First-principles data

With BEEF-vdW, we obtain for Ta3NbS8 (tantalum niobium sulfide) (R-3m) an atomic volume of 21.4 Å³/atom.